Calculated properties

DFT (PBEsol) predicts that SnGeSi2O8 (space group C2) (remark: doubtful: it includes the strain energy of another functional's geometry) has an energy relative to the composition-weighted average of GeSiO4 and SnSiO4 in their F222 forms of -2.587 meV atom⁻¹.